* Ti2HfN3 (space group P-3m1), neutral B at an interstitial site (B_{i}), 24-atom simulation cell, with respect to the elemental phases: PET-OMat-S (machine-learned potential) formation energy 4.74 eV